crystal, symmetry, case, functional, result, experimental value
ordered Sn₀.₂₅Si₀.₇₅O₂, "C2/m, #12", -, DFT (PBE), a 8.666 angstrom; lattice parameter b 5.712 angstrom; lattice parameter c 4.399 angstrom; β (conventional cell) 91.74 °, -
CaPbTi₂O₆, "Pmm2, #25", -, DFT (PBEsol), a 3.763 angstrom; lattice parameter b 7.597 angstrom; lattice parameter c 4.393 angstrom; mass density 5.805 g cm⁻³; avg. NN distance r_NN 1.965 angstrom; mean bond length at the Ti site for 5-fold coordination 1.909 angstrom, -
gallium-I, -, "Pb at a substitutional site (Pb_Ga), biaxial ε_∥ = +2.4% on (100), 6.25% Pb", DFT (PBE), a 4.715 angstrom; lattice parameter b 7.944 angstrom; lattice parameter c 4.685 angstrom; average distance from the dopant site to its 7 nearest neighbors 3.006 angstrom; relative variation of the volume per atom 4.635 %, -
PtPd, "C2/m, #12", -, DFT (PBE), a 9.255 angstrom; lattice parameter b 2.790 angstrom; lattice parameter c 4.847 angstrom; mass density 16.25 g cm⁻³; avg. NN distance r_NN 2.773 angstrom; β (conventional cell) 100.0 °, -
cubic spinel cadmium indate, -, "Ti-for-In substitution (Ti_In), 1 in every 8 substituted", DFT (PBE), a 9.299 angstrom; average distance from the dopant site to its 6 nearest neighbors 2.025 angstrom; relative variation of the volume per atom -1.052 %, -
B4N3P, Cm, "Si substituting for B (next to 2 N), 1 in 16", r2SCAN meta-GGA, a 9.220 angstrom; lattice parameter b 2.759 angstrom; lattice parameter c 4.838 angstrom; average distance from the dopant site to its 2 nearest neighbors 1.722 angstrom; relative variation of the volume per atom 3.710 %, -
ZnGaPS, "R3m, #160", "N-for-S substitution (N_S), 1 in every 7 substituted", r2SCAN meta-GGA, a 3.783 angstrom; lattice parameter c 18.65 angstrom; average distance from the dopant site to its 4 nearest neighbors 1.967 angstrom; relative variation of the volume per atom -3.524 %, -
calcium indate, "Fd3̄m, #227", -, DFT (PBEsol), a 9.278 angstrom, -
rutile titanium dioxide, "P4₂/mnm, #136", "P-for-O substitution (P_O), 1 in every 16 substituted", DFT (PBEsol), a 4.680 angstrom; lattice parameter c 2.989 angstrom; average distance from the dopant site to its 3 nearest neighbors 2.356 angstrom; relative variation of the volume per atom 5.397 %, -
SnO2, P3221, -, DFT (PBEsol), a 5.228 angstrom; lattice parameter c 6.254 angstrom; mass density 5.072 g cm⁻³; avg. NN distance r_NN 1.956 angstrom; closest atom–atom distance 1.956 angstrom, "SnO2 (tetragonal, P42/mnm): density 7 g/cm³"
InGaNSb, "R3m, #160", "Co-for-Ga substitution (Co_Ga), 1 in every 7 substituted", DFT (PBE), a 3.879 angstrom; lattice parameter c 20.07 angstrom; mean shortest interatomic distance from the doping site 1.790 angstrom; relative variation of the volume per atom -3.020 %, -
tantalum pentoxide, "Pmmn, #59", -, DFT (PBEsol), a 3.829 angstrom; lattice parameter b 12.97 angstrom; lattice parameter c 3.853 angstrom; mass density 7.667 g cm⁻³; avg. NN distance r_NN 1.918 angstrom; closest atom–atom distance 1.892 angstrom, Ta2O5 (phase not stated): density 8.2 g/cm³ (printed as specific gravity)